Calculations on polar orthorhombic (Pca21) Hf0.5Zr0.5O2 with Bi on 18.8% of the cation sites and compensating vacancies on 4.69% of the O sites (stress-free, one quasi-random Hf13Zr13Bi6O61 cell) with r²SCAN+rVV10 yield a cell volume per cation of 35.02 Å3 and an average anion off-centring along the polar direction, relative to the fluorite sites of 0.199 Å. With PBEsol on HSE06 geometries, we obtain for a substitutional arsenic impurity at the zinc site (AsZn) in ZnO (charge +2, spin 1/2, about C3v symmetry, nucleus: Zn with 4 O at 1.96 to 1.99 Å, 5.63 Å from the atom with the most spin, mean of 3 alike) (remark: this charge is never the stable one; the sign means little, as η is near 1) a ⁶⁷Zn electric quadrupole coupling e²qQ/h of -4.08 MHz. With r²SCAN+rVV10, we obtain for Pca2_1 HfO₂:(Al,Si) with 12.5% Al and 6.25% Si on the cation sublattice and 3.12% charge-compensating V_O on the O sublattice (mechanically free, single Hf₂₆Al₄Si₂O₆₂ SQS, monodomain, long axis as 1, polarization as 3, sign of P taken from the fluorite reference) (remark: not checked against measurements) an elastic constant C11 of 300 GPa, an elastic constant C22 of 353 GPa, an elastic constant C33 of 345 GPa, an elastic constant C23 of 119 GPa, an elastic constant C13 of 105 GPa and an elastic constant C12 of 134 GPa. Calculations on the surface reaction Al(C₂H₅)I_ads → AlI_ads + C₂H₅_ads on Al₃Ti(110), Al termination with optB88-vdW//rev-vdW-DF2 (remark: this method puts whole depositions too far uphill) yield a ΔE_rxn (species adsorbed separately) of 0.46 eV. Calculations on an O atom (bonded to 1 In and 2 Ga at 1.88 to 2.08 Å) in InGaZnO₄ (amorphous) (defect-free, melt-quenched sample 3) with r²SCAN with semicore states (remark: such values missed their lab check; a learned potential made the glass) yield a C_Q(¹⁷O) of 3.03 MHz. Calculations on W(NtBu)2(NMe2)2 adsorbed on chlorinated monoclinic HfO2(-111), with 2.3 terminal Cl and 6.9 bridging Cl per nm² (associative (non-dissociative) adsorption at 0.57 nm⁻²) with r²SCAN+rVV10 yield an energy cost of deforming the surface to its adsorbed geometry of 0.00 eV, a ΔE_def of the adsorbate of 0.02 eV, an adsorbate-surface interaction energy relative to the deformed fragments of -0.84 eV and a non-local dispersion part of the adsorption energy of -0.68 eV. With transition-state theory on rev-vdW-DF2//r²SCAN+rVV10, we obtain for B2H6 adsorbed on clean Si₀.₅Ge₀.₅(100)-p(2×2) with buckled dimers (lateral cell area: 1.22 nm²) (remark: not checked against measurements; one random arrangement of the alloy) an Arrhenius activation energy of molecular desorption at 250 °C of 0.27 eV, a decadic logarithm of the molecular desorption rate constant in s⁻¹ at 150 °C of 12.1 and a decadic logarithm of the molecular desorption rate constant in s⁻¹ at 250 °C of 12.7. With ωB97M-V//ωB97X-D3(BJ), we obtain for gaseous WOCl4 (name: tetrachlorooxotungsten) a W 5d character of the added electron's orbital in the geometry-optimised anion of 68 %, a Cl 3p character of the added electron's orbital in the geometry-optimised anion of 29 % and a root-mean-square radius of the excess electron's orbital at the optimized anion geometry of 1.7 Å.